First-principles data

LDA gives LaGaTeSe (No. 26) a mixing energy relative to LaGaSe₂ and LaGaTe₂ in the Pmc21 structure of -7.139 meV per atom.